Simulation summary

Within r2SCAN+rVV10, AgCdCl6 in P-1 is found to have a nearest-neighbour spacing d(Cl–Cl) of 1.99 Å, a minimum Ag–Cl interatomic distance of 2.46 Å and a minimum Cd–Cl interatomic distance of 2.59 Å.
Nb4GeC2As in P-6m2 was studied in DFT-r2SCAN, where its minimum Nb–C interatomic distance equals 2.22 Å, its minimum Nb–As interatomic distance equals 2.66 Å and its minimum Nb–Ge interatomic distance equals 2.71 Å.
Ba2Sb2Te in I4/mmm was studied in r2SCAN+rVV10, where its nearest-neighbour spacing d(Sb–Sb) equals 3.11 Å, its minimum Ba–Sb interatomic distance equals 3.56 Å and its minimum Ba–Te interatomic distance equals 3.65 Å.
Sc3SeBr4Cl3 in P3m1 was studied in r2SCAN+rVV10, where its minimum Sc–Cl interatomic distance equals 2.50 Å, its minimum Sc–Se interatomic distance equals 2.60 Å and its minimum Sc–Br interatomic distance equals 2.65 Å.
Zr2PdZn2 in P4/mbm was studied in DFT-r2SCAN, where its nearest-neighbour spacing d(Zn–Zn) equals 2.48 Å, its minimum Pd–Zn interatomic distance equals 2.64 Å and its minimum Zr–Zn interatomic distance equals 2.72 Å.
Y2Ti2SiO9 in C2/m was studied in DFT-r2SCAN, where its minimum Si–O interatomic distance equals 1.58 Å, its minimum Ti–O interatomic distance equals 1.87 Å and its minimum Y–O interatomic distance equals 2.09 Å.
Na3H2Cl in P-3m1 was studied in DFT-r2SCAN, where its minimum Na–H interatomic distance equals 2.50 Å and its minimum Na–Cl interatomic distance equals 2.72 Å.
Within DFT-r2SCAN, Ca3Al5 in Cmcm is found to have a nearest-neighbour spacing d(Al–Al) of 2.69 Å and a minimum Ca–Al interatomic distance of 3.19 Å.
Within DFT-r2SCAN, Ru2RhPt in Pmma is found to have a nearest-neighbour spacing d(Ru–Ru) of 2.63 Å and a minimum Rh–Pt interatomic distance of 2.70 Å.
Within r2SCAN+rVV10, CaYb(CN2)I2 in Cm is found to have a minimum C–N interatomic distance of 1.23 Å, a minimum Yb–N interatomic distance of 2.41 Å, a minimum Ca–N interatomic distance of 2.44 Å, a minimum Yb–I interatomic distance of 3.14 Å and a minimum Ca–I interatomic distance of 3.15 Å.
GdHoCu2O4 in P-3m1 was studied in DFT-r2SCAN, where its minimum Cu–O interatomic distance equals 1.81 Å, its minimum Ho–O interatomic distance equals 2.28 Å and its minimum Gd–O interatomic distance equals 2.31 Å.
Y2Mg3UN6 in C2/m was studied in DFT-r2SCAN, where its minimum U–N interatomic distance equals 2.18 Å, its minimum Mg–N interatomic distance equals 2.30 Å and its minimum Y–N interatomic distance equals 2.36 Å.
Ni5RuZn6 in Cmmm was studied in DFT-r2SCAN, where its minimum Ni–Zn interatomic distance equals 2.44 Å and its minimum Ru–Zn interatomic distance equals 2.52 Å.
Within DFT-r2SCAN, Co2Ni5Ir2 in P-1 is found to have a nearest-neighbour spacing d(Ni–Ni) of 2.45 Å, a minimum Co–Ni interatomic distance of 2.46 Å and a minimum Co–Ir interatomic distance of 2.52 Å.
Within DFT-r2SCAN, Ca2Rh5ZnSi2 in P4/mbm is found to have a minimum Rh–Si interatomic distance of 2.35 Å, a minimum Rh–Zn interatomic distance of 2.69 Å and a minimum Ca–Si interatomic distance of 2.80 Å.
BaNbO3 in P63/mmc was studied in DFT-r2SCAN, where its minimum Nb–O interatomic distance equals 2.06 Å and its minimum Ba–O interatomic distance equals 2.92 Å.